DFT results

According to HISS, orthorhombic O9Pb3RuTiZr (space group No. 38) has a maximum local spin moment of 1.356 μ_B.
At the r²SCAN level, orthorhombic CsCuNpS3 (space group No. 63) shows a maximum local spin moment of 3.167 μ_B.
At the LDA level, rhombohedral BNi4 (space group No. 166) shows a maximum local spin moment of 0.213 μ_B.
At the HSE06 level, Eu3SnZnTe5 (space group R3m) (+3% biaxial strain in the (0001) plane) shows a maximum local spin moment of 6.972 μ_B.